First-principles data

- amorphous InGaZnO4 of low density (5.53 g/cm³), In atom (bonded to 4 O at 2.02 to 2.07 Å), defect-free, quenched sample 8: LAK on r2SCAN geometries (remark: such values missed their lab check, which had only other elements; a learned potential made the glass) C_Q (e²qQ/h) of ¹¹⁵In 138 MHz